Calculated properties

DFT-r2SCAN run on 4H-SiC in P63mc, P on C's site next to interstitial C, on the quasi-cubic site of C, net spin 0 μB at charge +3 and 1 μB at charge +2, in a metastable form at charge +3 (remark: it has rearranged away from the named sites; the pair isn't bound at some charges; one vibration describes it poorly; one charge would lose its carrier to a band; such values missed their lab check) finished: Huang–Rhys factor in charge state +3, starting from the geometry of charge state +2 = 14, ħω_eff, charge state q = +3, along the +3/+2 configuration coordinate = 36 meV, Huang–Rhys factor in charge state +2, starting from the geometry of charge state +3 = 11, ħω_eff, charge state q = +2, along the +3/+2 configuration coordinate = 58 meV